Hf3Mo2Pd in Cmmm, orthorhombic, (010) surface, 6.9 Å slab by PBEsol => electron work function 4.57 eV
Ge11C in C2, monoclinic, (100) surface, 12.2 Å slab by PBEsol => electron work function 4.39 eV